Simulation summary

Crystal & Symmetry & Case & Method & Remark & top zone-centre optical mode [cm⁻¹] \\
\hline
O3-CrNaO$_2$ & - & -3% uniaxial strain along [1-100], other dimensions held & MACE-MPA-0+D3(BJ) (machine-learned potential) & not the ground state; without LO-TO splitting & 542 \\
HfZr & R-3m & - & DFT-PBE & without LO-TO splitting & 123 \\